r²SCAN+D4+SOC predicts that the Ga$_{2}$Cu$_{4}$Au$_{5}$ (001) surface [C2/m] (9.6 Å film) has a WF of 4.72 eV.